Formula; Symmetry; Functional; ΔHf [eV per atom]
TiIr2Al5; I4/mmm; HSE06; -0.8